Calculated properties

Within DFT-LDA, the polar Pca2₁ phase of Hf₀.₅Zr₀.₅O₂ with 6.25 cat.% Ba and 12.5 cat.% Ta (stress-free, one Hf₁₃Zr₁₃Ta₄Ba₂O₆₄ SQS, monodomain, 1 = long axis, 3 = polarization direction with fluorite as the nonpolar reference) (remark: not checked against measurements) is found to have a C44 of 86 GPa, a C55 of 87 GPa and a C66 of 114 GPa.

Within rev-vdW-DF2, the reaction Si2Cl6* → SiCl2SiCl3* + Cl* on Si-terminated IrSi(011) (axes b < a < c) (remark: not checked against measurements) is found to have a surface reaction energy ΔE, each adsorbate in its own cell of -1.86 eV.

oxygen interstitial near the heterointerface of an amorphous HfO₂ film on amorphous InGaZn₄O₇ (3.3 Å into the amorphous InGaZn4O7 from interface 1, bonded to 1 O + 2 Zn at charge 0, bonded to 1 Hf + 3 Zn at charge -2) was studied in HISS (remark: one site in one model; shallow levels aren't counted; includes a wider rearrangement of the stack; the defect moves or rebonds away from this site; its depth differs with its charge), where its stable charge state q at EF = EV (amorphous InGaZn₄O₇) equals 0.00 e and its stable charge state at the CBM of amorphous InGaZn₄O₇ equals -2 e.

MoCl5 adsorbed on a full inhibitor layer of ethanol (bound by EtOH + OH* → C2H5O* + H2O; 4.1 per nm²), less one molecule per cell, on amorphous TiO₂ surface bearing 4.1 OH groups per nm² (in-plane cell area 1.46 nm²) was studied in transition-state theory on HSE06-D3(BJ)//r2SCAN+rVV10 (remark: not checked against measurements; one patch of a glass that a learned potential made; with estimated vibrations), where its Arrhenius activation energy of molecular desorption at 400 °C equals 1.48 eV, its base-10 logarithm of the rate constant for desorption of the intact molecule in s⁻¹ at 250 °C equals 4.3, its base-10 logarithm of the rate constant for desorption of the intact molecule in s⁻¹ at 400 °C equals 7.5 and its base-10 logarithm of the rate constant for desorption of the intact molecule in s⁻¹ at 550 °C equals 9.5.

C (P63/mmc) (graphitic structure, in tension along [10-10], other stresses relaxed) was studied in rev-vdW-DF2, where its true stress σ at a tensile strain of 15% equals 97.4 GPa, its true stress σ at a tensile strain of 17.5% equals 101.0 GPa, its true stress σ at a tensile strain of 18.5% equals 101.5 GPa, its true stress σ at a tensile strain of 20% equals 101.8 GPa, its true stress σ at a tensile strain of 22.5% equals 100.5 GPa and its true stress σ at a tensile strain of 25% equals 93.0 GPa.

Within HSE06 (relaxed in HSE06), the F_O defect in a-In-Zn-O (In/Zn = 1/3) (oxygen position formerly bound to four zinc atoms at 1.92, 1.96, 1.99 and 2.02 Å, Fermi level at the bottom of the conduction band, relative to half a molecule each of F₂ and O₂) (remark: a learned potential made the glass; not checked against measurements; one site in one model; includes a lasting rearrangement of the glass) is found to have a formation energy at charge +1 of -1.60 eV and a formation energy at charge -1 of 1.07 eV.

PH₃ on β-Si₃N₄(0001) with surface coverages of 6.0 NH₂/nm² and 6.0 NH/nm² (associative (non-dissociative) adsorption at 0.67 nm⁻²) was studied in RPA@PBEsol//r2SCAN+rVV10 (remark: not checked against measurements), where its adsorption energy, defined as E(adsorbate/surface) − E(surface) − E(free adsorbate) equals -0.15 eV.

Within HSE06 hybrid DFT, N on O's site in amorphous In-Ga-Zn oxide (In:Ga:Zn = 1:3:2) (at an O site originally bonded to Ga at 1.89 Å, Zn at 1.99 Å, Zn at 1.99 Å, Zn at 2.00 Å) (remark: a learned potential made the glass; not checked against measurements, and a related check on crystals missed; a single hole may be bound too weakly; one site in one model) is found to have a (1+/0) thermodynamic transition level below the conduction band edge of 0.65 eV, a (0/1-) thermodynamic transition level below the conduction band edge of 1.22 eV, a (1+/0) thermodynamic transition level above the valence band edge of 2.07 eV and a (0/1-) thermodynamic transition level above the valence band edge of 1.51 eV.

the gas-phase reaction HfCp(NMe2)3 → HfCp(NMe2)2 + NMe2 was studied in a collision-limit estimate on ωB97M-V//PBE0-D3(BJ) (remark: not checked against measurements), where its log10(k∞,max/s⁻¹) at 200 °C equals -21.3, its log10(k∞,max/s⁻¹) at 300 °C equals -14.1 and its log10(k∞,max/s⁻¹) at 400 °C equals -9.1.

H₂O* + O* → 2 OH* on the Si-terminated NbSi₂(10-12) surface was studied in harmonic transition-state theory on rev-vdW-DF2 (remark: this method missed its lab check on barriers), where its log10 of the reverse rate constant in s⁻¹ at 300 °C, per site at unit coverages equals 7.2.

The reaction MoCl5 → MoCl4* + Cl* at a full inhibitor layer of bis(dimethylamino)dimethylsilane (bound by SiMe2(NMe2)2 + H* → SiC4H12N* + C2H7N; 2.3 per nm²), less one molecule per cell, on hydroxylated (-111) surface of monoclinic ZrO₂, with 4.5 bridging OH groups per nm² (in-plane cell area 1.33 nm²) was studied in HSE06-D3(BJ)//r2SCAN+rVV10 (remark: not checked against measurements; in the adsorbed product the ligand only bridges to the surface; other bonds change too), where its reaction energy with the products still adsorbed, referenced to the separated reactants equals -3.88 eV.

Within r2SCAN+rVV10, the tetragonal polymorph of ZrO₂ (P42/nmc) with cerium replacing 6.25% of the host cations (on a (111) polar-phase template at +2% epitaxial strain, in its own energetically favored orientation, one Zr₃₀Ce₂O₆₄ quasirandom configuration) (remark: not checked against measurements; the tetragonal cell is distorted, and is tetragonal only on average) is found to have a smallest of the three pseudocubic lattice parameters of 5.135 Å, a pseudocubic lattice parameter bpc, with apc ≤ bpc ≤ cpc of 5.137 Å and a max(apc, bpc, cpc) of 5.277 Å.

Within r2SCAN meta-GGA, an O atom (bonded to 3 Ga at 1.82 to 1.92 Å) (the lower in coupling of 2 such) in amorphous Ga₂O₃ (quenched structure 2, no defects) (remark: such values missed their lab check; a learned potential made the glass) is found to have a C_Q(¹⁷O) of 4.95 MHz and an electric field gradient asymmetry parameter of 0.70.

a single gas-phase pair of neutral Cr and Bi atoms (ΔE = E_pair − ΣE_atom, lowest electronic state identified) was studied in scalar-relativistic ωB97M-V (remark: not checked against measurements), where its interatomic potential at 0.7 Å equals 801.0 eV, its interatomic potential at 0.8 Å equals 481.8 eV, its interatomic potential at 0.9 Å equals 305.2 eV and its interatomic potential at 1 Å equals 200.3 eV.

the gas-phase reaction Rh(Me-amd)3 + NH3 → Rh(NH2)(Me-amd)2 + HMe-amd (Me-amd: N,N'-dimethylacetamidinato) was studied in transition-state theory on ωB97M-V//PBE0-D3(BJ) (remark: not checked against measurements; the saddle lies below the separated products; the reactants first form a complex; the barrier from the reactants' complex may be much higher), where its decadic logarithm of the rate per molecule (s⁻¹) at T = 200 °C with 100 Pa of the co-reactant equals -4.8, its decadic logarithm of the rate per molecule (s⁻¹) at T = 300 °C with 100 Pa of the co-reactant equals -2.4 and its decadic logarithm of the rate per molecule (s⁻¹) at T = 400 °C with 100 Pa of the co-reactant equals -0.6.

the reaction SiClI* → SiI* + Cl* on Si-terminated tetragonal MoSi2(112) was studied in r2SCAN+rVV10//rev-vdW-DF2 (remark: not checked against measurements; the surface itself rearranges), where its surface reaction energy ΔE, each adsorbate in its own cell equals -0.36 eV.